Calculated properties

formula & system & functional & result \\
\hline
[SiF2(OH)2](aq) & tetrahedral, singlet & ωB97M-V/SMD//B3LYP-D4 with no outer waters & Wiberg bond order from Si to F 0.64; Wiberg bond order from Si to hydroxide 0.80 \\
SiO2F2²⁻ ion in water solution & tetrahedral, singlet & ωB97M-V/SMD//B3LYP-D4 with no outer waters & Wiberg bond order from Si to F 0.52; Wiberg bond order from Si to oxo 1.04 \\